Relaxed structures from a DFT study of these cases:
- an O vacancy with added F near the interface of Al2O3 on GaN(0001)
- an O vacancy near the interface of Al2O3 on GaN(0001)

They can include metastable forms and reference structures, such as a clean host or a free molecule. Learned potentials proposed many of the starting structures, and made any amorphous part.

A periodic cell (Al52FGa75H4N75O78, charge +1), relaxed in r2SCAN:
285
Lattice="11.4785 0 0 -0.4415 11.47 0 -0.3313 -0.3754 23.6772" pbc="T T T"
N 0.795 10.089 0.038
N 8.767 2.431 0.123
N 2.53 4.007 0.092
N 10.985 4.787 0.135
N 6.973 8.531 0.11
N 6.546 0.162 0.23
N 0.346 1.682 0.189
N 4.733 6.269 0.169
N 3.903 9.373 0.194
N 1.69 7.067 0.255
N 10.046 7.825 0.274
N 9.155 10.877 0.277
Ga 5.154 1.468 0.685
Ga 2.164 2.195 0.716
Ga 7.362 3.708 0.671
Ga 6.559 6.715 0.723
Ga 10.503 3.008 0.788
Ga 4.316 4.463 0.756
Ga 1.243 5.25 0.828
Ga 9.579 5.982 0.765
Ga 3.481 7.582 0.836
Ga 0.354 8.358 0.848
Ga 5.67 9.814 0.832
Ga 2.543 10.633 0.761
Ga 10.968 11.335 0.804
Ga 8.308 0.712 0.868
Ga 8.687 9.074 0.881
N 5.191 1.433 2.662
N 2.117 2.2 2.678
N 10.511 2.969 2.726
N 7.403 3.723 2.654
N 4.315 4.483 2.709
N 9.61 6.008 2.718
N 6.542 6.773 2.687
N 2.542 10.62 2.715
N 10.955 11.371 2.739
N 8.292 0.684 2.782
N 1.236 5.264 2.757
N 3.441 7.562 2.762
N 0.356 8.327 2.769
N 8.725 9.083 2.794
N 5.657 9.843 2.756
Ga 5.646 3.209 3.334
Ga 6.512 0.176 3.374
Ga 3.436 0.934 3.354
Ga 0.36 1.693 3.371
Ga 8.734 2.479 3.373
Ga 2.556 3.973 3.371
Ga 10.944 4.75 3.387
Ga 7.846 5.493 3.353
Ga 4.774 6.268 3.351
Ga 1.678 7.044 3.408
Ga 10.058 7.791 3.386
Ga 6.962 8.551 3.399
Ga 3.873 9.355 3.381
Ga 0.797 10.11 3.412
Ga 9.184 10.875 3.405
N 6.521 0.174 5.316
N 3.428 0.932 5.306
N 0.351 1.687 5.321
N 8.743 2.465 5.322
N 5.649 3.217 5.288
N 2.544 3.978 5.322
N 10.944 4.746 5.336
N 7.852 5.51 5.299
N 4.766 6.285 5.301
N 1.667 7.039 5.346
N 10.064 7.799 5.331
N 6.969 8.577 5.336
N 3.871 9.353 5.324
N 0.786 10.101 5.348
N 9.188 10.873 5.345
Ga 4.321 4.495 5.927
Ga 11.393 -0.089 6
Ga 8.291 0.675 5.965
Ga 5.19 1.442 5.953
Ga 2.108 2.196 5.982
Ga 10.511 2.959 5.982
Ga 7.41 3.732 5.953
Ga 1.227 5.255 5.992
Ga 9.612 6.017 5.968
Ga 6.535 6.787 5.95
Ga 3.438 7.561 5.954
Ga 0.345 8.316 5.992
Ga 8.748 9.082 5.974
Ga 5.639 9.861 5.963
Ga 2.548 10.624 5.981
N 8.294 0.665 7.913
N 5.177 1.446 7.896
N 2.099 2.196 7.938
N 10.52 2.947 7.939
N 7.417 3.735 7.899
N 4.316 4.507 7.868
N 9.608 6.016 7.913
N 6.544 6.808 7.89
N 3.429 7.569 7.899
N 0.347 8.308 7.941
N 8.767 9.085 7.92
N 5.635 9.876 7.906
N 2.535 10.625 7.926
N -0.073 -0.099 7.951
N 1.218 5.255 7.959
Ga 8.738 2.447 8.543
Ga 5.637 3.23 8.506
Ga 2.574 3.974 8.544
Ga 4.77 6.296 8.488
Ga 6.98 8.61 8.515
Ga 3.865 9.359 8.542
Ga 6.513 0.199 8.558
Ga 3.425 0.928 8.588
Ga 0.351 1.666 8.632
Ga 10.905 4.744 8.579
Ga 7.844 5.522 8.558
Ga 1.679 7.052 8.575
Ga 10.066 7.783 8.586
Ga 0.792 10.079 8.615
Ga 9.195 10.875 8.578
N 5.633 3.253 10.431
N 4.781 6.321 10.408
N 6.99 8.661 10.446
N 6.487 0.248 10.505
N 3.4 0.926 10.543
N 8.739 2.45 10.481
N 2.601 3.974 10.505
N 7.814 5.53 10.518
N 10.069 7.751 10.539
N 3.853 9.374 10.482
N 9.217 10.885 10.524
N 0.347 1.636 10.628
N 10.875 4.742 10.552
N 1.697 7.029 10.56
N 0.802 10.02 10.579
Ga 1.224 5.215 11.001
Ga 10.474 2.927 11.139
Ga 7.393 3.718 11.052
Ga 4.378 4.558 11.065
Ga 6.51 6.865 11.068
Ga 3.489 7.585 11.087
Ga 8.773 9.108 11.088
Ga 5.635 9.919 11.055
Ga 8.28 0.666 11.178
Ga 5.147 1.522 11.172
Ga 2.124 2.214 11.207
Ga 0.339 8.238 11.248
Ga 2.539 10.613 11.208
Ga 9.534 6.017 11.269
Ga -0.511 11.273 11.293
H 8.318 0.615 12.713
O 1.095 5.035 12.834
O 6.58 7.379 12.834
O 4.792 1.95 12.945
O 7.319 3.378 12.881
O 4.774 4.789 12.906
O 3.875 7.503 12.891
O 9.072 8.967 12.921
O 5.343 9.987 12.873
O 1.829 2.462 13.049
O 10.391 3.011 13.08
O 9.028 6.13 13.131
O -0.249 10.72 13.092
O 2.561 10.848 13.096
O 0.218 7.867 13.164
Al 5.603 3.327 13.735
Al 8.139 7.674 13.655
Al 0.503 3.597 13.785
Al 5.291 8.373 13.799
Al 8.732 2.91 13.882
Al 4.014 6.06 13.919
Al 0.826 6.387 13.928
Al 4.177 10.883 13.923
Al 10.569 9.217 14.055
Al 1.13 11.162 14.299
Al 2.834 2.425 14.53
O 8.643 1.342 14.755
O -0.304 5.249 14.826
O 2.41 6.21 14.761
Al 9.33 5.735 14.904
O 6.959 8.614 14.854
O 5.521 0.47 15.003
O 4.103 3.636 14.984
O 4.248 9.416 14.967
O 5.069 6.851 15.07
O 9.632 7.619 15.105
O 0.399 0.803 15.162
O 3.02 0.775 15.235
O 6.627 2.994 15.237
O 8.975 4.012 15.199
O 0.711 9.652 15.235
O 9.439 10.242 15.216
Al 10.129 0.5 15.365
O 1.341 3.167 15.369
Al 7.008 1.185 15.577
O 7.523 5.941 15.661
Al 7.954 9.637 15.934
Al 6.489 7.316 16.121
Al 7.46 4.225 16.298
Al 4.486 0.849 16.482
Al 2.405 6.492 16.506
O 7.249 11.093 16.548
Al 0.609 1.971 16.622
Al -0.178 5.049 16.625
Al 4.349 3.986 16.709
Al 4.059 9.159 16.653
O 10.314 1.4 16.864
O 0.744 6.455 16.942
O 2.571 8.221 16.852
Al 0.975 9.127 16.884
O 9.72 5.823 16.983
Al 9.604 7.603 17.006
O 7.962 8.281 17.095
O 6.137 1.441 17.2
O 3.82 2.389 17.261
O 5.921 4.541 17.387
O 3.235 5.229 17.411
O 5.324 8.067 17.357
O 10.773 8.874 17.435
O -0.07 3.53 17.506
O 3.965 10.76 17.451
O 8.486 3.828 17.804
Al 9.569 2.471 18.021
Al 7.144 0.371 18.057
O 1.514 1.414 18.115
O 1.552 9.877 18.476
Al 9.062 5.354 18.73
O 8.472 1.202 18.77
Al 3.265 2.323 18.927
O 9.667 7.213 19.037
Al 5.052 7.684 19.063
Al 10.271 9.305 19.101
Al 1.524 -0.002 19.203
Al 5.86 4.641 19.202
O 5.902 10.806 19.249
O 2.127 3.692 19.317
O 8.681 10.118 19.346
Al 4.077 10.669 19.337
O -0.632 11.02 19.295
Al 0.305 3.461 19.384
Al 2.903 5.337 19.353
O 4.628 6.02 19.418
O 3.742 8.834 19.428
O 10.564 2.183 19.506
O 10.723 4.962 19.453
O 1.676 6.669 19.458
Al 9.856 0.496 19.646
O 3.387 0.622 19.601
Al 1.934 8.467 19.643
O 4.811 3.239 19.682
O 7.529 5.146 19.808
Al -0.187 6.671 19.785
Al 7.109 9.682 19.834
O 6.487 8.082 19.966
O 0.102 8.507 20.074
O 1.566 -0.238 21.139
O 0.56 3.609 21.307
O 2.987 5.163 21.299
O 3.982 10.659 21.33
O 9.308 0.609 21.391
O 6.926 2.675 21.41
O 5.67 4.819 21.535
O 2.026 8.694 21.464
O 3.4 2.305 21.573
Al 5.162 3.014 21.571
O 9.141 3.778 21.573
Al 7.471 4.544 21.597
O 10.812 6.332 21.551
O 7.215 9.796 21.613
Al 3.154 0.48 21.681
F 8.12 7.179 21.666
O 4.783 7.683 21.742
O 10.049 9.312 21.737
Al 0.485 9.641 21.769
Al 8.507 2.125 21.936
Al 2.229 3.658 21.888
Al 10.681 4.54 21.938
Al 6.551 8.143 21.883
Al 4.401 5.946 21.991
Al 3.637 9.05 22.022
Al 8.751 10.476 22.143
Al 9.767 7.594 22.153
H 0.01 1.292 22.845
H 6.244 -0.272 22.889
H 1.36 6.713 22.912
N 5.261 2.845 23.638
N 7.544 5.086 23.595
N 3.089 0.511 23.653

A periodic cell (Al52FGa75H4N75O78, net moment 1 μB), relaxed in r2SCAN:
285
Lattice="11.4785 0 0 -0.4415 11.47 0 -0.3313 -0.3754 23.6772" pbc="T T T"
N 0.797 10.092 0.034
N 8.769 2.433 0.119
N 2.532 4.009 0.09
N 10.987 4.79 0.135
N 6.974 8.532 0.105
N 6.548 0.164 0.225
N 0.347 1.686 0.185
N 4.735 6.271 0.164
N 3.905 9.375 0.193
N 1.692 7.069 0.252
N 10.049 7.828 0.271
N 9.158 10.879 0.276
Ga 5.156 1.471 0.682
Ga 2.165 2.195 0.716
Ga 7.364 3.711 0.67
Ga 6.562 6.716 0.721
Ga 10.504 3.01 0.788
Ga 4.318 4.465 0.756
Ga 1.245 5.253 0.83
Ga 9.579 5.985 0.765
Ga 3.482 7.583 0.836
Ga 0.357 8.361 0.848
Ga 5.673 9.816 0.831
Ga 2.544 10.635 0.762
Ga 10.971 11.339 0.805
Ga 8.309 0.715 0.868
Ga 8.688 9.075 0.881
N 5.191 1.437 2.659
N 2.118 2.202 2.677
N 10.511 2.972 2.726
N 7.403 3.726 2.652
N 4.316 4.486 2.707
N 9.61 6.011 2.717
N 6.543 6.776 2.686
N 2.544 10.623 2.715
N 10.956 11.374 2.74
N 8.293 0.687 2.781
N 1.237 5.267 2.757
N 3.443 7.564 2.762
N 0.357 8.33 2.769
N 8.726 9.085 2.794
N 5.658 9.846 2.756
Ga 5.647 3.211 3.335
Ga 6.513 0.179 3.375
Ga 3.437 0.937 3.354
Ga 0.361 1.695 3.372
Ga 8.734 2.482 3.374
Ga 2.557 3.975 3.372
Ga 10.944 4.753 3.389
Ga 7.846 5.495 3.353
Ga 4.775 6.27 3.352
Ga 1.68 7.046 3.409
Ga 10.059 7.794 3.387
Ga 6.962 8.553 3.4
Ga 3.875 9.358 3.382
Ga 0.798 10.113 3.413
Ga 9.184 10.877 3.407
N 6.522 0.175 5.319
N 3.429 0.933 5.308
N 0.352 1.689 5.324
N 8.744 2.466 5.325
N 5.65 3.219 5.291
N 2.546 3.98 5.325
N 10.945 4.747 5.339
N 7.853 5.511 5.302
N 4.767 6.286 5.304
N 1.668 7.041 5.349
N 10.065 7.801 5.334
N 6.97 8.579 5.339
N 3.872 9.354 5.327
N 9.188 10.874 5.348
N 0.787 10.102 5.351
Ga 4.322 4.496 5.929
Ga -0.085 -0.087 6.001
Ga 8.292 0.677 5.967
Ga 5.191 1.443 5.955
Ga 2.109 2.198 5.982
Ga 10.512 2.96 5.983
Ga 7.411 3.734 5.955
Ga 1.228 5.257 5.993
Ga 9.613 6.019 5.969
Ga 6.535 6.789 5.952
Ga 3.439 7.563 5.956
Ga 0.346 8.317 5.993
Ga 8.748 9.084 5.976
Ga 5.64 9.863 5.965
Ga 2.549 10.626 5.982
N 8.294 0.667 7.92
N 5.177 1.448 7.901
N 2.099 2.197 7.942
N 10.519 2.949 7.944
N 7.416 3.737 7.904
N 4.317 4.509 7.874
N 9.608 6.018 7.918
N 6.544 6.81 7.895
N 3.428 7.571 7.904
N 0.347 8.31 7.946
N 8.767 9.087 7.926
N 5.635 9.879 7.912
N 2.535 10.627 7.93
N -0.073 -0.097 7.955
N 1.218 5.257 7.963
Ga 8.738 2.449 8.545
Ga 5.637 3.232 8.509
Ga 2.573 3.976 8.545
Ga 4.77 6.298 8.49
Ga 6.98 8.612 8.517
Ga 3.865 9.36 8.544
Ga 6.513 0.201 8.562
Ga 3.425 0.93 8.589
Ga 0.351 1.668 8.632
Ga 10.906 4.746 8.581
Ga 7.844 5.525 8.56
Ga 1.679 7.053 8.578
Ga 10.067 7.785 8.588
Ga 0.792 10.081 8.616
Ga 9.194 10.877 8.58
N 5.633 3.254 10.438
N 4.781 6.323 10.413
N 6.486 0.25 10.514
N 3.4 0.926 10.548
N 8.739 2.451 10.486
N 2.602 3.975 10.51
N 7.814 5.532 10.524
N 10.069 7.752 10.545
N 6.99 8.662 10.451
N 3.854 9.375 10.488
N 9.216 10.886 10.529
N 0.346 1.636 10.633
N 10.875 4.743 10.559
N 1.697 7.029 10.567
N 0.803 10.02 10.584
Ga 1.224 5.215 11.002
Ga 10.475 2.928 11.139
Ga 7.393 3.719 11.053
Ga 4.377 4.56 11.067
Ga 6.51 6.867 11.069
Ga 3.488 7.586 11.089
Ga 8.774 9.109 11.089
Ga 5.634 9.92 11.057
Ga 8.28 0.667 11.18
Ga 5.144 1.525 11.178
Ga 2.123 2.215 11.205
Ga 2.538 10.614 11.209
Ga 9.535 6.017 11.273
Ga 0.339 8.239 11.251
Ga -0.511 11.274 11.294
H 8.315 0.617 12.716
O 1.097 5.032 12.839
O 6.578 7.379 12.838
O 7.318 3.378 12.886
O 4.777 4.794 12.91
O 3.874 7.505 12.896
O 9.069 8.968 12.925
O 5.344 9.986 12.879
O 4.781 1.96 12.955
O 1.83 2.459 13.051
O 10.393 3.008 13.087
O 9.024 6.13 13.14
O -0.251 10.718 13.096
O 2.561 10.848 13.102
O 0.216 7.867 13.173
Al 5.603 3.334 13.738
Al 8.137 7.673 13.656
Al 0.507 3.592 13.786
Al 5.29 8.371 13.8
Al 8.734 2.911 13.882
Al 4.012 6.06 13.923
Al 0.824 6.385 13.929
Al 4.177 10.878 13.926
Al 10.568 9.215 14.056
Al 1.129 11.164 14.297
Al 2.844 2.426 14.524
O 8.641 1.345 14.759
O -0.305 5.249 14.829
O 2.407 6.212 14.764
Al 9.327 5.737 14.911
O 6.958 8.613 14.858
O 5.52 0.47 15.004
O 4.103 3.646 14.988
O 4.247 9.414 14.972
O 5.068 6.85 15.073
O 9.63 7.622 15.111
O 0.397 0.808 15.155
O 3.019 0.779 15.239
O 6.622 2.994 15.243
O 8.97 4.013 15.2
O 0.713 9.659 15.239
O 9.439 10.243 15.217
Al 10.129 0.501 15.362
O 1.347 3.167 15.369
Al 7.006 1.186 15.579
O 7.519 5.939 15.666
Al 7.955 9.635 15.936
Al 6.488 7.316 16.124
Al 7.457 4.224 16.302
Al 4.484 0.849 16.485
Al 2.4 6.492 16.51
O 7.247 11.092 16.546
Al 0.613 1.969 16.617
Al -0.181 5.046 16.627
Al 4.351 3.988 16.714
Al 4.057 9.158 16.658
O 10.317 1.393 16.863
O 2.566 8.221 16.851
Al 0.976 9.135 16.886
O 9.716 5.822 16.976
O 0.742 6.448 16.951
Al 9.605 7.603 17.013
O 7.96 8.28 17.097
O 6.137 1.438 17.201
O 3.823 2.391 17.264
O 5.923 4.54 17.394
O 3.238 5.232 17.41
O 5.324 8.067 17.357
O 10.774 8.878 17.434
O -0.076 3.523 17.499
O 3.966 10.76 17.451
O 8.489 3.826 17.802
Al 9.578 2.473 18.016
Al 7.149 0.37 18.056
O 1.514 1.41 18.106
O 1.553 9.881 18.473
Al 9.062 5.354 18.727
O 8.476 1.205 18.764
Al 3.276 2.328 18.933
O 9.668 7.213 19.025
Al 5.053 7.687 19.065
Al 10.274 9.309 19.101
Al 1.527 0.002 19.202
Al 5.862 4.645 19.213
O 5.905 10.806 19.246
O 2.127 3.694 19.304
O 8.68 10.121 19.331
Al 4.079 10.671 19.339
O -0.63 11.022 19.292
Al 0.308 3.465 19.384
O 10.729 4.966 19.434
Al 2.905 5.338 19.354
O 4.628 6.023 19.412
O 3.741 8.836 19.416
O 10.569 2.183 19.503
O 1.681 6.671 19.456
Al 9.858 0.498 19.643
O 3.39 0.624 19.592
Al 1.936 8.469 19.641
O 4.813 3.239 19.679
O 7.535 5.151 19.803
Al -0.185 6.672 19.778
Al 7.113 9.683 19.833
O 6.491 8.083 19.961
O 0.105 8.505 20.063
O 1.57 -0.235 21.132
O 0.563 3.62 21.298
O 2.992 5.161 21.291
O 3.981 10.658 21.321
O 9.308 0.609 21.384
O 6.932 2.681 21.4
O 5.673 4.822 21.517
O 10.811 6.332 21.54
O 2.028 8.699 21.458
O 3.395 2.307 21.56
Al 5.167 3.013 21.574
O 9.148 3.779 21.564
Al 7.478 4.549 21.597
O 7.221 9.797 21.608
Al 3.155 0.482 21.683
F 8.127 7.187 21.656
O 4.782 7.685 21.731
O 10.052 9.316 21.724
Al 0.488 9.647 21.773
Al 8.509 2.127 21.935
Al 2.23 3.66 21.892
Al 10.684 4.543 21.945
Al 6.554 8.144 21.883
Al 4.403 5.947 21.989
Al 3.638 9.052 22.024
Al 8.754 10.479 22.145
Al 9.772 7.596 22.152
H 0.01 1.294 22.84
H 6.247 -0.269 22.883
H 1.362 6.715 22.908
N 3.092 0.512 23.646
N 5.262 2.847 23.626
N 7.547 5.088 23.583

A periodic cell (Al52FGa75H4N75O78, charge +1), relaxed in r2SCAN:
285
Lattice="11.4785 0 0 -0.4415 11.47 0 -0.3313 -0.3754 23.6772" pbc="T T T"
N 7.944 5.445 0.024
N 8.784 2.438 0.134
N 2.542 4.01 0.096
N 6.978 8.471 0.088
N 0.8 10.106 0.058
N 6.552 0.165 0.214
N 0.345 1.687 0.198
N 11.023 4.795 0.171
N 4.73 6.282 0.193
N 3.898 9.407 0.22
N 1.706 7.082 0.27
N 10.08 7.828 0.281
N 9.149 10.866 0.269
Ga 5.155 1.466 0.678
Ga 2.159 2.204 0.731
Ga 7.393 3.714 0.689
Ga 6.584 6.689 0.736
Ga 10.516 3.017 0.806
Ga 4.313 4.486 0.764
Ga 9.62 5.992 0.812
Ga 3.493 7.606 0.85
Ga 5.704 9.785 0.799
Ga 2.54 10.648 0.793
Ga 10.953 11.337 0.806
Ga 8.318 0.711 0.858
Ga 1.274 5.264 0.85
Ga 0.371 8.373 0.87
Ga 8.676 9.05 0.857
N 5.197 1.44 2.651
N 2.121 2.206 2.687
N 10.52 2.976 2.74
N 7.409 3.717 2.67
N 4.325 4.484 2.714
N 6.55 6.766 2.71
N 5.672 9.842 2.738
N 2.548 10.63 2.737
N 10.956 11.375 2.742
N 8.3 0.686 2.775
N 1.255 5.272 2.774
N 9.633 6.014 2.755
N 3.452 7.571 2.775
N 0.368 8.335 2.787
N 8.732 9.079 2.782
Ga 5.655 3.21 3.34
Ga 6.521 0.172 3.36
Ga 3.444 0.943 3.359
Ga 0.363 1.693 3.377
Ga 8.741 2.476 3.379
Ga 2.568 3.977 3.383
Ga 10.962 4.754 3.405
Ga 7.858 5.492 3.36
Ga 4.784 6.272 3.357
Ga 1.692 7.053 3.421
Ga 10.067 7.802 3.396
Ga 6.97 8.549 3.395
Ga 3.891 9.364 3.379
Ga 0.8 10.119 3.422
Ga 9.184 10.87 3.397
N 6.526 0.176 5.307
N 3.436 0.937 5.309
N 0.357 1.688 5.326
N 8.75 2.463 5.327
N 5.655 3.218 5.292
N 2.553 3.98 5.331
N 10.955 4.746 5.35
N 7.861 5.508 5.308
N 4.771 6.285 5.308
N 10.072 7.804 5.34
N 6.976 8.579 5.336
N 3.88 9.357 5.325
N 9.191 10.873 5.341
N 1.675 7.042 5.357
N 0.792 10.105 5.356
Ga 4.329 4.496 5.932
Ga 6.542 6.788 5.949
Ga -0.083 -0.088 5.999
Ga 8.295 0.674 5.961
Ga 5.199 1.442 5.953
Ga 2.114 2.197 5.984
Ga 10.518 2.959 5.985
Ga 7.417 3.732 5.955
Ga 1.237 5.258 5.998
Ga 9.62 6.02 5.969
Ga 3.447 7.566 5.955
Ga 0.352 8.319 5.996
Ga 8.752 9.085 5.974
Ga 5.648 9.864 5.96
Ga 2.556 10.627 5.979
N -0.07 -0.1 7.949
N 8.297 0.664 7.911
N 5.183 1.447 7.896
N 2.103 2.195 7.939
N 10.524 2.947 7.942
N 7.42 3.734 7.901
N 4.322 4.507 7.871
N 9.614 6.017 7.915
N 6.548 6.808 7.89
N 3.435 7.571 7.9
N 0.353 8.31 7.943
N 8.77 9.085 7.92
N 5.64 9.878 7.905
N 2.541 10.626 7.924
N 1.225 5.256 7.963
Ga 8.742 2.446 8.539
Ga 5.641 3.23 8.507
Ga 2.579 3.975 8.543
Ga 4.775 6.297 8.487
Ga 6.984 8.61 8.511
Ga 3.87 9.36 8.54
Ga 6.517 0.2 8.558
Ga 3.431 0.928 8.584
Ga 0.354 1.665 8.627
Ga 10.911 4.745 8.576
Ga 7.849 5.523 8.553
Ga 1.685 7.054 8.574
Ga 10.071 7.784 8.582
Ga 0.797 10.081 8.61
Ga 9.197 10.875 8.574
N 5.633 3.252 10.433
N 4.782 6.319 10.408
N 6.992 8.659 10.441
N 6.486 0.249 10.508
N 3.402 0.925 10.539
N 8.74 2.449 10.477
N 2.603 3.974 10.502
N 10.88 4.741 10.55
N 7.818 5.529 10.513
N 10.074 7.751 10.534
N 3.855 9.373 10.481
N 9.217 10.883 10.518
N 0.348 1.633 10.621
N 1.7 7.029 10.557
N 0.807 10.019 10.572
Ga 7.394 3.718 11.043
Ga 1.228 5.216 10.994
Ga 5.638 9.916 11.05
Ga 10.478 2.926 11.127
Ga 4.377 4.558 11.066
Ga 6.512 6.862 11.058
Ga 3.491 7.583 11.085
Ga 8.775 9.106 11.08
Ga 8.283 0.664 11.172
Ga 5.144 1.525 11.175
Ga 2.124 2.213 11.193
Ga 0.343 8.239 11.242
Ga 2.541 10.612 11.201
Ga 9.539 6.017 11.261
Ga -0.511 11.269 11.283
H 8.321 0.608 12.704
O 1.109 5.037 12.83
O 6.573 7.366 12.826
O 4.763 1.968 12.948
O 7.313 3.375 12.873
O 4.763 4.787 12.911
O 3.863 7.498 12.893
O 9.066 8.955 12.911
O 5.344 9.975 12.867
O 1.829 2.461 13.034
O 10.397 3.011 13.068
O 9.034 6.126 13.12
O -0.251 10.702 13.077
O 2.561 10.854 13.093
O 0.225 7.864 13.157
Al 8.131 7.662 13.643
Al 5.604 3.331 13.734
Al 0.51 3.596 13.767
Al 5.289 8.361 13.794
Al 8.734 2.907 13.86
Al 4.005 6.058 13.924
Al 0.837 6.388 13.922
Al 4.179 10.866 13.913
Al 10.563 9.2 14.044
Al 1.121 11.155 14.283
Al 2.855 2.419 14.496
O 8.634 1.337 14.728
O -0.288 5.255 14.827
O 2.405 6.205 14.78
O 6.956 8.607 14.839
Al 9.343 5.736 14.891
O 5.528 0.466 14.979
O 4.11 3.626 14.995
O 4.239 9.41 14.959
O 0.371 0.804 15.117
O 5.071 6.842 15.064
O 9.649 7.619 15.09
O 3.017 0.786 15.241
O 6.632 2.987 15.231
O 8.987 4.011 15.171
O 0.709 9.658 15.229
O 9.43 10.23 15.194
Al 10.106 0.484 15.333
O 1.342 3.159 15.35
Al 7.015 1.179 15.568
O 7.531 5.941 15.632
Al 7.951 9.624 15.922
Al 6.491 7.313 16.112
Al 7.482 4.223 16.271
Al 4.506 0.841 16.458
Al 0.547 1.973 16.547
Al 2.4 6.479 16.53
O 7.254 11.083 16.535
Al -0.174 5.039 16.627
Al 4.042 9.161 16.646
Al 4.37 3.987 16.715
O 10.285 1.396 16.829
O 2.554 8.216 16.842
Al 0.962 9.131 16.881
O 9.722 5.822 16.954
O 0.748 6.429 17.002
Al 9.614 7.605 16.988
O 7.965 8.264 17.072
O 6.143 1.42 17.189
O 3.853 2.387 17.283
O 5.32 8.087 17.327
O 5.946 4.547 17.36
O 3.238 5.199 17.413
O 10.755 8.897 17.416
O 3.954 10.772 17.432
O -0.068 3.509 17.498
O 8.51 3.817 17.765
O 1.443 1.338 18.027
Al 9.564 2.452 18.016
Al 7.142 0.337 18.053
O 1.532 9.867 18.468
Al 2.911 2.169 18.699
Al 9.089 5.363 18.692
O 8.46 1.197 18.762
O 9.697 7.23 19
Al 5.033 7.72 19.036
Al 10.224 9.258 19.103
Al 1.46 -0.061 19.21
Al 5.965 4.752 19.154
O 2.118 3.648 19.296
Al 4.045 10.693 19.318
O 5.882 10.803 19.267
O -0.685 10.995 19.295
Al 0.271 3.493 19.408
O 10.741 4.986 19.415
Al 2.983 5.294 19.367
O 4.656 6.053 19.358
O 3.723 8.873 19.377
O 8.635 10.104 19.375
O 3.292 0.625 19.542
O 10.566 2.172 19.512
O 1.737 6.641 19.508
Al 9.81 0.477 19.671
Al 1.941 8.46 19.655
O 7.618 5.162 19.753
Al -0.147 6.672 19.768
O 5.008 3.515 19.942
O 6.496 8.029 19.904
Al 7.066 9.65 19.896
O 0.106 8.49 20.046
O 1.507 -0.191 21.145
O 0.605 3.66 21.304
O 3.147 5.107 21.306
O 3.94 10.739 21.307
O 9.207 0.623 21.397
O 6.947 2.927 21.53
O 2.006 8.777 21.462
O 3.411 2.273 21.575
Al 5.163 2.896 21.605
O 9.196 3.86 21.589
Al 7.557 4.752 21.641
O 10.899 6.346 21.552
F 8.289 7.15 21.594
O 7.203 9.647 21.648
Al 3.098 0.497 21.701
O 6.136 5.844 21.682
O 4.664 7.818 21.698
O 10.076 9.345 21.737
Al 6.526 7.813 21.801
Al 0.468 9.684 21.794
Al 2.282 3.659 21.897
Al 8.518 2.221 21.957
Al 10.741 4.579 21.991
Al 4.442 6.079 22.018
Al 3.608 9.149 22.052
Al 8.691 10.445 22.131
Al 9.856 7.615 22.163
H 6.261 -0.288 22.873
H 0.008 1.297 22.854
H 1.365 6.732 22.927
N 5.265 2.875 23.619
N 3.079 0.52 23.664
